According to hybrid DFT (HSE06), La2SiZn [Amm2, no. 38] (using the La2AlSi cell parameters) has a density of states within about 0.2 eV of the Fermi level of 0.699 states/eV per atom and a mean Fermi velocity of 2.451 10⁵ m/s.

At the hybrid DFT (HSE06) level, TiTaW2 [F-43m] (remark: doubtful: it includes the strain energy of another functional's geometry) shows a formation energy of 0.00 eV per atom.

According to r2SCAN+rVV10+SOC, FIn [P4/nmm, no. 129] has a volume of 18.7 Å³ per atom.

At the hybrid DFT (HSE06) level, AgBiSF2 [Cmcm] shows a calculated band gap of 3.21 eV.

According to DFT (PBEsol), PtTiZr [P4/nmm, no. 129] has a bulk modulus of 161 GPa.

At the DFT (r2SCAN) level, CdMg2PtSr [I4mm, no. 107] shows a density of 6.035 g/cm³, a mean distance to the nearest neighbour of 2.833 Å, a lattice constant a of 4.383 Å, a lattice constant c of 12.71 Å and a mean distance from the Cd site to its 5 nearest neighbours of 2.951 Å.

According to hybrid DFT (HSE06), Ag2AlLi [Fm-3m, no. 225] has a calculated band gap of 0.00 eV.

At the r2SCAN+D3(BJ) level, alpha-O2Se (sheared by +2.25% between the [110] and [001] axes) shows a mean distance to the nearest neighbour of 1.687 Å, a shortest distance from Se to its first shell of neighbours of 1.629 Å and a longest distance from Se to its first shell of neighbours of 1.806 Å.